With MACE-MPA-0 (machine-learned potential), we obtain for Ba4Cu8TeSe7 (Pm) a compression modulus of 51 GPa.
With DFT (PBEsol), we obtain for Cs1 Mo1 O6 Te1 (P312) a compression modulus of 48 GPa.
With PET-MAD-S 1.6 (machine-learned potential), we obtain for intermetallic Ca<sub>2</sub>Ir<sub>3</sub>Rh (R-3m) a compression modulus of 157 GPa.
Calculations on Ta3Cr2Mn (Cmmm) with PET-OMat-S (machine-learned potential) yield a compression modulus of 221 GPa.
With DFT (PBEsol), we obtain for Sr2PbF6 (Immm) a compression modulus of 74 GPa.
Calculations on intermetallic Mg<sub>3</sub>Zr<sub>4</sub> (P6<sub>3</sub>/m) with PET-OMAD-S (machine-learned potential) yield a compression modulus of 67 GPa.
With SevenNet-0 (machine-learned potential), we obtain for intermetallic Hf<sub>2</sub>ZrFe (Cmc2<sub>1</sub>) a compression modulus of 99 GPa.
With PET-OMat-S (machine-learned potential), we obtain for the hafnium manganese oxide HfMn<sub>5</sub>O<sub>6</sub> (P-6) (remark: not the ground state) a compression modulus of 122 GPa.
With DFT (PBEsol), we obtain for intermetallic CaSc<sub>4</sub>Ni<sub>5</sub> (P4/mmm) a compression modulus of 98 GPa.
With DFT (PBEsol), we obtain for the cadmium mercury zinc selenide CdHg<sub>2</sub>Zn<sub>2</sub>Se<sub>5</sub> (R3m) a compression modulus of 55 GPa.
With PET-OMat-S (machine-learned potential), we obtain for the yttrium niobium silicide YNbSi (I4/mmm) a compression modulus of 102 GPa.
With MACE-MPA-0 (machine-learned potential), we obtain for intermetallic CaMgIn (P4/nmm) a compression modulus of 33 GPa.
Calculations on the magnesium yttrium copper silicide Mg<sub>3</sub>Y<sub>3</sub>CuSi<sub>2</sub> (P-62m) with DFT (PBEsol) yield a compression modulus of 75 GPa.
Calculations on ordered Ta<sub>2</sub>W<sub>0.5</sub>Mo<sub>2.5</sub> (P4/mmm) with EAM (force field) yield a compression modulus of 233 GPa.
With rVV10, we obtain for Pt2 S3 Se3 Ta1 (Cm) a compression modulus of 45 GPa.
Calculations on intermetallic Sc<sub>2</sub>PdCuAl<sub>4</sub> (Amm2) with MACE-MPA-0 (machine-learned potential) yield a compression modulus of 99 GPa.
Calculations on Hf1 Se1 Te2 (Pm) with rVV10 yield a compression modulus of 34 GPa.
With r2SCAN meta-GGA, we obtain for intermetallic Nb<sub>3</sub>Hg<sub>2</sub> (I4/mmm) a compression modulus of 125 GPa.
With DFT (PBEsol), we obtain for intermetallic TiRuPtSn (Imm2) a compression modulus of 213 GPa.
Calculations on intermetallic PdNi<sub>6</sub> (R-3m) with r2SCAN meta-GGA yield a compression modulus of 209 GPa.
With PET-OMat-S (machine-learned potential), we obtain for intermetallic NbFeIrAl (F-43m) a compression modulus of 219 GPa.
With PET-OMat-S (machine-learned potential), we obtain for Br1 Cl3 Cs1 H2 Rb1 (C2) a compression modulus of 10 GPa.
Calculations on C1 N3 Ti3 V1 (R3m) with DFT (PBEsol) yield a compression modulus of 303 GPa.
With MACE-MPA-0 (machine-learned potential), we obtain for B1 Co2 Ge1 Y1 (I4mm) a compression modulus of 118 GPa.